(010) alpha-As₂Se₃ surface, top layer Se, then Se and As / r²SCAN+rVV10 / work of cleavage: 22.6 meV/Å^2 / tensile surface stress τ averaged over in-plane directions: 0.0 N/m
(100) C₂H₃KS₃ surface (space group P2₁/c, monoclinic), top layer H, then 2 H, C and 2 S / r²SCAN+rVV10 / work of cleavage: 15.9 meV/Å^2 / tensile surface stress τ averaged over in-plane directions: 0.0 N/m
(001) Ca(NH₃)₂(BH₄)₂ surface (space group Pbcn, orthorhombic), top layer H, then H and N / r²SCAN+rVV10 / work of cleavage: 20.7 meV/Å^2 / tensile surface stress τ averaged over in-plane directions: 0.2 N/m
tin iridium sulfide (SnIr₂S₅) (space group P2/m, monoclinic), (001)-oriented surface, top layer S, then Sn / r²SCAN+rVV10 / work of cleavage: 19.6 meV/Å^2 / tensile surface stress τ averaged over in-plane directions: 0.2 N/m
scandium indium telluride (ScInTe₃) (space group Cmc2₁, orthorhombic), (010)-oriented surface, top layer Te, then Te and In / r²SCAN+rVV10 / work of cleavage: 16.9 meV/Å^2 / tensile surface stress τ averaged over in-plane directions: 0.0 N/m
(0001) hexagonal Ge₂Sb₂Te₅ surface (space group P3̄m1, trigonal), top layer Te, then Ge / r²SCAN+rVV10 / work of cleavage: 19.0 meV/Å^2 / tensile surface stress τ averaged over in-plane directions: 0.4 N/m
(0001) 1T-NiTe₂ surface (space group P3̄m1, trigonal), top layer Te, then Ni / r²SCAN+rVV10 / work of cleavage: 40.2 meV/Å^2 / tensile surface stress τ averaged over in-plane directions: 0.9 N/m
yttrium iodide (YI₃) (space group R3̄, rhombohedral), (0001)-oriented surface, top layer 3 I, then 2 Y / r²SCAN+rVV10 / work of cleavage: 12.1 meV/Å^2 / tensile surface stress τ averaged over in-plane directions: 0.0 N/m
tantalum sulfide (TaS₃) (space group C2/m, monoclinic), (100)-oriented surface, top layer 2 S, then 2 S and 2 S / r²SCAN+rVV10 / work of cleavage: 21.0 meV/Å^2 / tensile surface stress τ averaged over in-plane directions: 0.0 N/m
manganese tantalum selenide (MnTa₂Se₆) (space group C2/m, monoclinic), (201̄)-oriented surface, top layer Se, then 2 Se / r²SCAN+rVV10 / work of cleavage: 25.4 meV/Å^2 / tensile surface stress τ averaged over in-plane directions: 0.0 N/m
tungsten molybdenum sulfide (WMoS₄) (space group P3̄m1, trigonal), (0001)-oriented surface, top layer S, then W, S, S and Mo / r²SCAN+rVV10 / work of cleavage: 24.7 meV/Å^2 / tensile surface stress τ averaged over in-plane directions: 0.0 N/m
C9H4MnN2O4 (space group P21/c), (10-2) surface, ending in OH over H / r²SCAN+rVV10 / work of cleavage: 29.6 meV/Å^2 / tensile surface stress τ averaged over in-plane directions: 0.2 N/m